| Crystal | Symmetry | Theory | Formation enthalpy [eV atom⁻¹] |
|---|---|---|---|
| F6HfLi2 | P312, No. 149 | RPA@r²SCAN | -3.56 |
| Ca2Sn3O8 | C2/m | revTPSS | -2.26 |